Calculated properties

ordered Sc$_{0.5}$In$_{0.25}$Ga$_{0.25}$N (space group P3m1, trigonal), -0.8% uniaxial strain along [0001]
functional: mTASK
calculated E$_g$^dir: 2.323 eV

Al$_4$NP$_2$As (space group P$\bar{4}$m2, tetragonal)
functional: CAM-B3LYP
calculated E$_g$^dir: 4.551 eV